Calculated properties

crystal	symmetry	case	functional	median speed (heat carriers along the best direction) [km/s]	median lifetime (heat carriers along the best direction) [ps]
CrMoS$_{4}$	P$\bar{6}$m2	T = 300 K	r2SCAN+rVV10	3.3	24